{"compound": "CuO₂F₂", "space_group": "C2/m, No. 12", "method": "r²SCAN+rVV10", "a-axis hole effective mass [m0]": 5.3, "hole effective mass along b [m0]": 19}
{"compound": "Ba2Mg(BO3)2", "space_group": "R-3m", "system": "electrons", "method": "HSE06 + spin-orbit coupling", "peak thermoelectric power factor per relaxation time at 300 K [×10¹⁰ W/(m K² s)]": 14, "peak thermoelectric power factor per relaxation time at 600 K [×10¹⁰ W/(m K² s)]": 33, "peak thermoelectric power factor per relaxation time at 900 K [×10¹⁰ W/(m K² s)]": 62}
{"compound": "Ti-Cr-Ru compound Ti₄CrRu₃", "space_group": "P4/mmm, No. 123", "method": "r²SCAN + spin-orbit coupling", "μ_orb of Cr (spins ∥ c) [μB]": -0.009, "orbital magnetic moment of chromium with spins along the a axis [μB]": -0.007}
{"compound": "InVCl4", "space_group": "C2/c", "method": "r²SCAN + spin-orbit coupling", "magnetocrystalline anisotropy constant [MJ/m³]": 0.0035, "MCA energy [meV per magnetic atom]": 0.0034}
{"compound": "Pd-Ag-Au compound Pd₅AgAu₂", "space_group": "Pbam, No. 55", "system": "197Au Mössbauer spectroscopy", "method": "r2SCAN meta-GGA", "ΔE_Q(Au) [mm/s]": -0.20, "V_zz at the Au nucleus [×10²¹ V/m²]": -1.88, "asymmetry parameter η of the Au EFG tensor": 0.40}
{"compound": "vanadium rhodium germanide V₂RhGe", "space_group": "P2₁/m, No. 11", "method": "r²SCAN + spin-orbit coupling", "MCA energy [meV per magnetic atom]": 0.036}
{"compound": "Pd3P on InAlAs2(001)", "method": "r2SCAN meta-GGA", "areal energy density of the interface [J/m²]": 0.61}
{"compound": "HfP2", "space_group": "Pnma", "method": "HSE06 + spin-orbit coupling", "intrinsic c-axis thermopower at 300 K [μV/K]": -2, "intrinsic c-axis thermopower at 600 K [μV/K]": -1, "intrinsic c-axis thermopower at 900 K [μV/K]": 0}
{"compound": "InGeIrO₆", "space_group": "P3̄1c, No. 163", "system": "193Ir Mössbauer spectroscopy", "method": "r2SCAN meta-GGA", "ΔE_Q(Ir) [mm/s]": 1.26, "V_zz at the Ir nucleus [×10²¹ V/m²]": 8.17, "asymmetry parameter η of the Ir EFG tensor": 0.00}
{"compound": "strontium lanthanum ruthenium oxide Sr₂LaRuO₆", "space_group": "P2₁/c, No. 14", "method": "r²SCAN + spin-orbit coupling", "Ru orbital moment for magnetization along [1 0 0.63] [μB]": -0.018, "Ru orbital moment for magnetization along [1 0 −0.43] [μB]": -0.018}
{"compound": "V-Cr-Ga compound VCr₂Ga", "space_group": "P4₂/mmc, No. 131", "method": "r2SCAN meta-GGA", "magnitude of e²qQ/h at the Cr site [MHz]": 4.89, "highest pure quadrupole resonance frequency of chromium [MHz]": 2.58, "V_zz at the Ga nucleus [×10²¹ V/m²]": -2.71, "asymmetry parameter η of the Ga EFG tensor": 0.93, "magnitude of e²qQ/h at the Ga site [MHz]": 11.2, "highest pure quadrupole resonance frequency of gallium [MHz]": 6.36}
{"compound": "KBr (110) (rock salt structure)–La (111) interface", "method": "r²SCAN+rVV10", "interface distance d_int [Å]": 3.20}